We ran r2SCAN+rVV10 on H/β-Si3N4(10-10) (6.0 adatoms per nm² on the initially bare surface) (1.32 nm² supercell) (remark: a rebuilt layer, which a real surface needn't reach) and found that its mean Bader charge before modification of surface N bonded to 1 H of the added atoms is -2.28 e, its final-state mean Bader charge of surface nitrogen bonded to 1 added H is -2.03 e, its average initial length of the N–Si back bonds left unbroken by the modification, for surface N atoms that bond to 1 added H is 1.614 angstrom and its mean N–Si back-bond length after modification, intact back bonds of surface N bonded to 1 added H is 1.701 angstrom.
We ran r2SCAN+rVV10 on a reorganized amorphous Ta2O5 surface with OH termination after HCl adsorption to a coverage of 4.7 nm⁻² (1.27 nm² supercell) (remark: a rebuilt layer, which a real surface needn't reach; one patch of a glass that a learned potential made; the starting surface has a lower form) and found that its mean Bader charge before modification of surface Ta bonded to 1 Cl of the added atoms is 3.02 e, its final-state mean Bader charge of surface tantalum bonded to 1 added Cl is 2.99 e, its average initial length of the Ta–O back bonds left unbroken by the modification, for surface Ta atoms that bond to 1 added Cl is 1.978 angstrom and its mean Ta–O back-bond length after modification, intact back bonds of surface Ta bonded to 1 added Cl is 1.991 angstrom.
When a rearranged form of hydroxylated tetragonal SrTiO3(001), SrO-ended, with OH that bridge two Sr and lattice OH, after adsorbing 1.7 HCl per nm² (1.21 nm² cell) is calculated with r2SCAN+rVV10 (remark: a rebuilt layer, which a real surface needn't reach), the mean Bader charge before modification of surface Sr bonded to 1 Cl of the added atoms is 1.63 e, the final-state mean Bader charge of surface strontium bonded to 1 added Cl is 1.63 e, the average initial length of the Sr–O back bonds left unbroken by the modification, for surface Sr atoms that bond to 1 added Cl is 2.606 angstrom and the mean Sr–O back-bond length after modification, intact back bonds of surface Sr bonded to 1 added Cl is 2.632 angstrom.
We ran r2SCAN+rVV10 on initially bare Ru(10-10), after adsorbing 8.7 Br per nm² (0.92 nm² cell) (remark: r2SCAN+rVV10's magnetism here may be an artefact) and found that its mean Bader charge before modification of surface Ru bonded to 1 Br of the added atoms is -0.03 e, its final-state mean Bader charge of surface ruthenium bonded to 1 added Br is 0.11 e, its average initial length of the Ru–Ru back bonds left unbroken by the modification, for surface Ru atoms that bond to 1 added Br is 2.642 angstrom and its mean interatomic distance along intact Ru–Ru back bonds in the modified surface, for surface Ru binding 1 added Br is 2.643 angstrom.
We ran r2SCAN+rVV10 on initially bare GaAs(110), after adsorbing 4.4 O per nm² (1.35 nm² cell) (remark: a rebuilt layer, which a real surface needn't reach) and found that its initial mean Bader charge on lifted surface As with 2 bonds to added O is -0.63 e and its mean Bader charge after the modification, lifted surface As bonded to 2 O of the added atoms is 1.56 e.